First-principles data

When ScInTeSe [Pm, No. 6] (1/1 SL) is calculated with DFT-PBEsol, the DOS within ~0.4 eV of EF is 0.470 states/eV per atom.